First-principles data

At the LAK on r2SCAN geometries level, a Zn atom (bonded to 4 O; 3.80 Å from the defect) at interstitial H (charge +1; as a hydroxyl; nearest metals In at 2.6 Å, In at 2.7 Å, Ga at 3.0 Å, Ga at 3.1 Å and Zn at 3.1 Å) in low-density amorphous InGaZnO<sub>4</sub> (5.24 g/cm³) (remark: such values missed their lab check; a learned potential made the glass) shows a ⁶⁷Zn quadrupole coupling C_Q (eQV_zz/h) of 16.8 MHz.
According to r2SCAN, a Zn atom (bonded to 4 O at 1.92 to 2.03 Å) in amorphous phase of In-Ga-Zn-O with 1:3:6 cation stoichiometry (pristine structure from quench run 4) (remark: such values missed their lab check; a learned potential made the glass) has a ⁶⁷Zn quadrupole coupling C_Q (eQV_zz/h) of 15.8 MHz and an electric-field-gradient (EFG) asymmetry η of 0.81.
At the r2SCAN level, a Zn atom (bonded to 4 O; 3.35 Å from the defect) (the lower in coupling of 2 such) at an O vacancy (charge +2; the missing O was bonded to 1 In and 3 Zn; nearest metals Zn at 1.7 Å, In at 2.0 Å, Zn at 2.6 Å, Zn at 3.1 Å and Zn at 3.2 Å) in a-InZnO (In:Zn = 1:3) (remark: such values missed their lab check; a learned potential made the glass) shows a ⁶⁷Zn quadrupole coupling C_Q (eQV_zz/h) of 15.8 MHz and an electric-field-gradient (EFG) asymmetry η of 0.42.
According to r2SCAN, a Zn atom (bonded to 5 O at 2.00 to 2.21 Å) in amorphous In-Ga-Zn oxide (In:Ga:Zn = 2:1:1) (defect-free, quenched sample 6) (remark: such values missed their lab check; a learned potential made the glass; the sign means little, as η is near 1) has a ⁶⁷Zn quadrupole coupling C_Q (eQV_zz/h) of -17.0 MHz and an electric-field-gradient (EFG) asymmetry η of 0.98.
At the LAK on r2SCAN geometries level, a Zn atom (bonded to 4 O; 3.53 Å from the defect) at an O vacancy (charge 0; the missing O was bonded to 1 In, 1 Ga and 2 Zn; nearest metals Ga at 1.7 Å, In at 1.9 Å, Zn at 2.4 Å, Zn at 2.9 Å and Zn at 2.9 Å) in amorphous phase of In-Ga-Zn-O with 3:1:2 cation stoichiometry (remark: such values missed their lab check; a learned potential made the glass; includes a lasting rearrangement of the glass) shows a ⁶⁷Zn quadrupole coupling C_Q (eQV_zz/h) of 12.7 MHz.
According to LAK on r2SCAN geometries, a Zn atom (bonded to 4 O; 3.85 Å from the defect) at an O vacancy (charge 0; the missing O was bonded to 1 Ga and 2 Zn; nearest metals Ga at 1.6 Å, Zn at 1.6 Å, Zn at 1.7 Å, Zn at 3.2 Å and Ga at 3.3 Å) in a-GaZnO (Ga:Zn = 1:5) (remark: such values missed their lab check; a learned potential made the glass) has a ⁶⁷Zn quadrupole coupling C_Q (eQV_zz/h) of -17.6 MHz.
At the HSE06 on r2SCAN geometries level, a Zn atom (bonded to 3 O; to 4 O without the defect; 2.54 Å from the defect) at an O vacancy holding one H (charge -1; as H on metal; the missing O was bonded to 1 Ga and 2 Zn; nearest metals Ga at 1.9 Å, Zn at 2.0 Å, Zn at 2.5 Å, Zn at 3.5 Å and Zn at 3.6 Å) in amorphous phase of In-Ga-Zn-O with 1:1:4 cation stoichiometry (remark: such values missed their lab check; a learned potential made the glass; metals trap two of the electrons, and in HSE06 such forms are almost never as stable as charge +1; includes a lasting rearrangement of the glass) shows a ⁶⁷Zn quadrupole coupling C_Q (eQV_zz/h) of 50.8 MHz.